Simulation summary

Calculations on a neutral vacant S site in MoTiSSe3 (P3m1) (24-site supercell, all Δμ = 0 relative to the elemental phases) with PET-MAD-S 1.6 (machine-learned potential) (remark: doubtful: it includes the strain energy of another functional's geometry) yield a defect formation energy of 3.37 eV.
Calculations on a neutral Hg-on-Te antisite defect (site 2 of 2) in Hg3SeTe2 (P3m1) (24-site supercell, all Δμ = 0 relative to the elemental phases) with PET-OMAD-S (machine-learned potential) yield a defect formation energy of 1.20 eV.
Calculations on a neutral vacant Se site (site 6 of 9) in ordered CdS0.1Se0.9 (P1) (40-site supercell, all Δμ = 0 relative to the elemental phases) with rev-vdW-DF2 (remark: doubtful: it includes the strain energy of another functional's geometry) yield a defect formation energy of 1.93 eV.
With DFT (PBE), we obtain for the neutral Ge self-interstitial in Zn2SrBaGe2 (P-6m2) (24-site supercell, all Δμ = 0 relative to the elemental phases) a defect formation energy of 1.19 eV.
With WC, we obtain for a neutral P-on-Al antisite defect in AlInPSb (Pmm2) (32-site supercell, all Δμ = 0 relative to the elemental phases) (remark: doubtful: it includes the strain energy of another functional's geometry) a defect formation energy of 1.90 eV.
With DFT (PBE), we obtain for a neutral vacant Hf site in HfC (hafnium carbide) (I4/mmm) ((001) biaxial strain ε = -0.8%, 32-atom cell, C-rich limit) a defect formation energy of 6.98 eV.
Calculations on a neutral vacant Al site (next to 11 Al and 1 Cu) in Al6Cu (C2/m) (Cu-rich case, periodic cell with 28 atoms) with DFT (PBE) yield a defect formation energy of 0.58 eV.
Calculations on a neutral vacant Si site in beta-silicon nitride (Si-rich case, periodic cell with 42 atoms) with DFT (r2SCAN) yield a defect formation energy of 12.16 eV.
Calculations on a neutral vacant C site (3-fold site) in TaSi3C2Ge2 (Pm) (32-site supercell, all Δμ = 0 relative to the elemental phases) with PET-OMAD-S (machine-learned potential) yield a defect formation energy of 1.63 eV.
Calculations on a neutral Sn-on-Se antisite defect in Janus SnSSe (P3m1) (27-site supercell, all Δμ = 0 relative to the elemental phases) with SevenNet-l3i5+D3(BJ) (machine-learned potential) yield a defect formation energy of 0.79 eV.
With DFT (PBEsol), we obtain for a neutral Mg interstitial in Pb2Mg3As2O2 (I4/mmm) (36-atom cell, from the pure elements) a defect formation energy of 1.69 eV.
Calculations on a neutral Cu interstitial in InCu7O4 (C2/m) (24-atom cell, from the pure elements) with PBE+D3 (remark: doubtful: it includes the strain energy of another functional's geometry) yield a defect formation energy of 1.22 eV.
With DFT (PBEsol), we obtain for a neutral Na vacancy (site 4 of 4) in Na4Mg4Sb3P (Cm) (48-atom cell, from the pure elements) a defect formation energy of 1.62 eV.
Calculations on a neutral In vacancy (next to 5 Au and 8 In) in AuIn2 (P4/nmm) (24-atom cell, In-rich) with DFT (LDA) (remark: doubtful: it includes the strain energy of another functional's geometry) yield a defect formation energy of 1.32 eV.
Calculations on a neutral vacant S site in MoWS2Se2 (P-6m2) (24-site supercell, all Δμ = 0 relative to the elemental phases) with PBE+D3(BJ) yield a defect formation energy of 3.74 eV.
With revPBE, we obtain for a neutral In-on-Sc antisite defect (site 3 of 3) in InSc6N7 (Immm) (28-site supercell, all Δμ = 0 relative to the elemental phases) (remark: doubtful: it includes the strain energy of another functional's geometry) a defect formation energy of 4.79 eV.
With PBEsol+D3(BJ), we obtain for the neutral As self-interstitial in GaB6As (C2) (32-site supercell, all Δμ = 0 relative to the elemental phases) (remark: doubtful: it includes the strain energy of another functional's geometry) a defect formation energy of 1.37 eV.
Calculations on a neutral vacant Li site (2-fold site) in LiH2OBr (Cmcm) (40-site supercell, all Δμ = 0 relative to the elemental phases) with WC (remark: doubtful: it includes the strain energy of another functional's geometry) yield a defect formation energy of 4.77 eV.
Calculations on the neutral La self-interstitial in NaCl-type lanthanum monoselenide (Se-rich case, periodic cell with 32 atoms) with DFT (r2SCAN) yield a defect formation energy of 9.74 eV.
With rSCAN, we obtain for a neutral Ga-on-In antisite defect (next to 4 Sb) in Ga2In3P3Sb2 (Cm) (30-site supercell, all Δμ = 0 relative to the elemental phases) (remark: doubtful: it includes the strain energy of another functional's geometry) a defect formation energy of -0.20 eV.
Calculations on a neutral Nb-on-Ti antisite defect (site 2 of 2) in VNbTi2O8 (P1) (36-site supercell, all Δμ = 0 relative to the elemental phases) with DFT (r2SCAN) (remark: doubtful: it includes the strain energy of another functional's geometry) yield a defect formation energy of 1.38 eV.
With DFT (PBEsol), we obtain for a neutral vacant Ti site (site 2 of 2) in Ti3NbO8 (Cmmm) (24-site supercell, all Δμ = 0 relative to the elemental phases) a defect formation energy of 9.40 eV.
Calculations on a neutral Hf-on-Si antisite (site 2 of 2) in HfZrSi2O8 (I-4m2) (36-atom cell, from the pure elements) with DFT (r2SCAN) (remark: doubtful: it includes the strain energy of another functional's geometry) yield a defect formation energy of 1.10 eV.
With SevenNet-0 (machine-learned potential), we obtain for a neutral vacant Ga site (next to 3 As and 1 Sb) in Ga4PAs2Sb (Pm) (-2.4% biaxial strain in the (001) plane of the ordered structure, 32-atom supercell, referenced to the pure elements) a defect formation energy of 1.49 eV.
Calculations on a neutral As-on-Al antisite defect in ordered Al0.25Ga0.75As (Pm-3m) (32-site supercell, all Δμ = 0 relative to the elemental phases) with AM05 (remark: doubtful: it includes the strain energy of another functional's geometry) yield a defect formation energy of 0.61 eV.
Calculations on a neutral vacant Ti site in ordered Zr0.25Ti0.75N (Pm-3m) (32-site supercell, all Δμ = 0 relative to the elemental phases) with DFT (r2SCAN) yield a defect formation energy of 2.95 eV.
With DFT (r2SCAN), we obtain for a neutral vacant O site (next to 1 Ti and 2 W) in TiWO4 (Pnc2) (24-site supercell, all Δμ = 0 relative to the elemental phases) (remark: doubtful: it includes the strain energy of another functional's geometry) a defect formation energy of 5.17 eV.
With SevenNet-l3i5 (machine-learned potential), we obtain for a neutral Ni vacancy (site 2 of 3) in Co2PtNi3Si6 (Pm) (24-atom cell, from the pure elements) a defect formation energy of 1.23 eV.
With DFT (PBE), we obtain for a neutral vacant S site (next to 1 Cd and 3 Zn) in ordered Cd0.5Zn0.5S (P3m1) (36-site supercell, all Δμ = 0 relative to the elemental phases) a defect formation energy of 2.98 eV.
Calculations on the neutral Sb self-interstitial in half-Heusler NiScSb (24-site supercell, all Δμ = 0 relative to the elemental phases) with DFT (LDA) (remark: doubtful: it includes the strain energy of another functional's geometry) yield a defect formation energy of 4.60 eV.
With DFT (PBEsol), we obtain for a neutral interstitial Cu atom in AlGa4InSb6 (R3) (24-site supercell, all Δμ = 0 relative to the elemental phases) (remark: doubtful) a defect formation energy of 1.26 eV.
With DFT (LDA), we obtain for a neutral vacant Ge site in ordered TiSi0.5Ge0.5 (P2/m) (24-site supercell, all Δμ = 0 relative to the elemental phases) (remark: doubtful: it includes the strain energy of another functional's geometry) a defect formation energy of 2.22 eV.